Crystal; Symmetry; Theory; Result
Al2Se5; I4/m; r2SCAN+rVV10; heat of formation -0.66 eV atom⁻¹
Zn2Mg5Ca; Immm; r2SCAN; "CIELAB lightness 90; a* (CIELAB colour) -1; CIELAB yellow-blue coordinate b* 0.00; metric chroma C*ab 1"
In2HgCs2Br6; P-1; r2SCAN+rVV10; calculated min. direct gap (incl. SOC) 2.70 eV
Sn2La6NF; Fm-3m; r2SCAN+rVV10; "minimum La–N interatomic distance 2.48 Å; minimum La–F interatomic distance 2.60 Å; minimum La–Sn interatomic distance 3.59 Å"
Al2Zn2Au7; Imm2; r2SCAN; "avg. Bader vol. (Au) 20.9 Å3; avg. Bader vol. (Zn) 11.6 Å3; avg. Bader vol. (Al) 6.5 Å3"
PtNi2Se6; C2/m; r2SCAN+rVV10; "interband imaginary permittivity ε″ at 3 eV 11; interband imaginary permittivity ε″ at 5 eV 4.8"
Fe19Si12O48; P-1; r2SCAN+U; "number of 3d electrons per iron atom in filled states 5.9; occupied Fe 3d band center relative to the valence band maximum -5.50 eV; number of 3p electrons per silicon atom in filled states 0.9; occupied Si 3p band center relative to the valence band maximum -6.14 eV; number of 2p electrons per oxygen atom in filled states 5.2; occupied O 2p band center relative to the valence band maximum -4.71 eV"
SrB2S4; I4/m; r2SCAN shifted to the HSE06 gap; "ordinary index no at 589 nm (E ⊥ c) 2.22; refractive index for 589 nm light polarised parallel to the c-axis 2.39"
Nb3SnS6; P63/mcm; r2SCAN; "400–700 nm absorption cross section per volume of a sphere in water in the small-particle limit 8.0 μm²/μm³; 700–1350 nm absorption cross section per volume of a sphere in water in the small-particle limit 1.3 μm²/μm³"
Li5BiSi2O8; C2; r2SCAN+SOC; "SOC-induced valence-band spin splitting 5 meV; magnitude of the conduction-band spin splitting 150 meV; conduction band spin splitting parameter αc 0.67 eV Å"
TaBaKS4; P21/m; r2SCAN+rVV10 shifted to the HSE06 gap; "index of refraction at 589 nm for light polarized perpendicular to the ab-plane 2.21; n (E ∥ b, λ = 589 nm) 2.26; n (E ∥ a, λ = 589 nm) 2.29"
Ni9Ta2Ge; P4/mmm; r2SCAN; "ρλ product along the least favorable axis 54.7 ×10⁻¹⁶ Ω m²; transport spin polarisation 8 %"